First-principles data

| Crystal | Case | Theory | Remark | Result |
|---|---|---|---|---|
| wurtzite AlN co-doped with Sr (12.5% of cation sites) and Sn (12.5% of cation sites) | fully relaxed, one Al36Sr6Sn6N48 SQS, lowest unconstrained polarization switching pathway found for 48 f.u. | HSE06 on r2SCAN+rVV10 geometries | not checked against measurements | energy barrier for polarization reversal 65.0 meV per formula unit |
| polar orthorhombic (Pca21) ZrO2 with Lu on 6.25% of the cation sites and compensating vacancies on 1.56% of the O sites | (111) film at 0% biaxial strain, one quasi-random Zr30Lu2O63 cell, lowest unconstrained path found for polarization reversal in 32 formula units | HSE06 on r2SCAN+rVV10 geometries | not checked against measurements | energy barrier for polarization reversal 28.2 meV per formula unit |
| polar orthorhombic (Pca21) ZrO2 with Ge on 6.25% of the cation sites and Sn on 6.25% of the cation sites | stress-free, one quasi-random Zr28Ge2Sn2O64 cell, uniform polarization reversal with the polar and spacer layers swapping roles | DFT-LDA | not checked against measurements | energy barrier for polarization reversal 10.4 meV per formula unit; total energy change on polarization reversal with the dopant configuration frozen -4.1 meV per formula unit; P_sp (half the switching charge along c) 43.1 μC/cm² |
| Pca2₁ HfO2 with an uncompensated oxygen-vacancy concentration of 3.12% of the O sublattice | (111) film at 0% biaxial strain, Hf32O62 cell, lowest unconstrained path found for polarization reversal in 32 formula units | DFT-LDA | not checked against measurements; a path that begins at a vacancy wasn't tried | energy barrier for polarization reversal 52.6 meV per formula unit |
| Y-doped polar orthorhombic HfO2 (Pca2₁) with Y on 6.25% of cation sites and charge-compensating vacancies on 1.56% of O sites | Hf30Y2O63 SQS (one configuration), (111) film strained biaxially by -3%, collective polarization reversal, anions crossing the cation planes, Pbcm-mediated | r²SCAN | not checked against measurements | energy barrier for polarization reversal 155.0 meV per formula unit; total energy change on polarization reversal with the dopant configuration frozen 11.5 meV per formula unit; P_sp (half the switching charge along c) 67.9 μC/cm² |
| wurtzite GaN co-doped with Sr (4.17% of cation sites) and Ge (4.17% of cation sites) | fully relaxed, one Ga44Sr2Ge2N48 SQS, lowest unconstrained polarization switching pathway found for 48 f.u. | GGA-PBEsol | not checked against measurements | energy barrier for polarization reversal 101.7 meV per formula unit |
| wurtzite ZnO with La on 12.5% of the cation sites and compensating vacancies on 6.25% of the cation sites | stress-free, one quasi-random Zn39La6O48 cell, uniform polarization reversal through the layered hexagonal structure | HSE06 on r2SCAN+rVV10 geometries | not checked against measurements | energy barrier for polarization reversal 159.5 meV per formula unit |
| Er-doped polar orthorhombic Hf0.5Zr0.5O2 (Pca2₁) with Er on 6.25% of cation sites and charge-compensating vacancies on 1.56% of O sites | Hf15Zr15Er2O63 SQS (one configuration), (111) film strained biaxially by +2%, collective polarization reversal, anions crossing the cation planes, Pbcm-mediated | DFT-LDA | not checked against measurements | energy barrier for polarization reversal 162.3 meV per formula unit; total energy change on polarization reversal with the dopant configuration frozen -3.8 meV per formula unit; P_sp (half the switching charge along c) 69.4 μC/cm² |
| polar orthorhombic (Pca21) ZrO2 with uncompensated vacancies on 3.12% of the O sites | (111) film at +2% biaxial strain, Zr32O62 cell, uniform polarization reversal with the polar and spacer layers swapping roles | DFT-LDA | not checked against measurements | energy barrier for polarization reversal 31.6 meV per formula unit; total energy change on polarization reversal with the dopant configuration frozen 12.2 meV per formula unit; P_sp (half the switching charge along c) 52.8 μC/cm² |
| wurtzite AlN co-doped with Zn (16.7% of cation sites) and Hf (16.7% of cation sites) | (0001) film, ε_xx = ε_yy = 0%, single SQS cell (Al32Zn8Hf8N48), lowest unconstrained switching pathway found, 48 f.u. switched | HSE06 on r2SCAN+rVV10 geometries | not checked against measurements | energy barrier for polarization reversal 70.1 meV per formula unit |
| Si,Sn-codoped polar orthorhombic HfO2 (Pca2₁) with 6.25% Si and 6.25% Sn on the cation sites | fully relaxed at zero stress, one Hf28Si2Sn2O64 special quasirandom structure, uniform switching path that exchanges the polar and spacer layers | r2SCAN+rVV10 | not checked against measurements; the polar phase is strongly distorted | energy barrier for polarization reversal 18.8 meV per formula unit; total energy change on polarization reversal with the dopant configuration frozen -4.2 meV per formula unit; P_sp (half the switching charge along c) 32.2 μC/cm² |
| wurtzite AlN co-doped with Zn (16.7% of cation sites) and Zr (16.7% of cation sites) | ε = 0% (biaxial), (0001) film, Al32Zn8Zr8N48 SQS supercell, collective wurtzite-to-wurtzite inversion via the layered-hexagonal geometry | r2SCAN+rVV10 | not checked against measurements | energy barrier for polarization reversal 313.2 meV per formula unit; total energy change on polarization reversal with the dopant configuration frozen -8.1 meV per formula unit; P_sp (half the switching charge along c) 119.0 μC/cm² |
| In-doped polar orthorhombic ZrO2 (Pca2₁) with In on 6.25% of cation sites and charge-compensating vacancies on 1.56% of O sites | (001)-oriented film at -2% epitaxial strain, biaxial, one Zr30In2O63 special quasirandom structure, uniform switching through the t-phase | r²SCAN | not checked against measurements | energy barrier for polarization reversal 31.1 meV per formula unit; total energy change on polarization reversal with the dopant configuration frozen -0.9 meV per formula unit; P_sp (half the switching charge along c) 54.3 μC/cm² |
| Ba-doped polar orthorhombic Hf0.5Zr0.5O2 (Pca2₁) with Ba on 3.12% of cation sites and charge-compensating vacancies on 1.56% of O sites | uniform switching with polar-spacer interchange, (111) film, ε_biax = +2%, one quasirandom Zr16Hf15BaO63 cell | HSE06 on r2SCAN+rVV10 geometries | not checked against measurements; may be too low, as this method's own top may lie elsewhere; another path to the same state is lower | energy barrier for polarization reversal 35.2 meV per formula unit |
| Ba,Ta-codoped polar orthorhombic HfO2 (Pca2₁) with 3.12% Ba and 6.25% Ta on the cation sites | fully relaxed, one Hf29Ta2BaO64 SQS, lowest unconstrained polarization switching pathway found for 32 f.u. | r²SCAN | not checked against measurements | energy barrier for polarization reversal 51.6 meV per formula unit |
| Ba-doped polar orthorhombic HfO2 (Pca2₁) with Ba on 6.25% of cation sites and charge-compensating vacancies on 3.12% of O sites | Hf30Ba2O62 SQS (one configuration), (001) film strained biaxially by 0%, collective polarization reversal, anions crossing the cation planes, Pbcm-mediated | r²SCAN | not checked against measurements | energy barrier for polarization reversal 150.1 meV per formula unit; total energy change on polarization reversal with the dopant configuration frozen 0.0 meV per formula unit; P_sp (half the switching charge along c) 62.9 μC/cm² |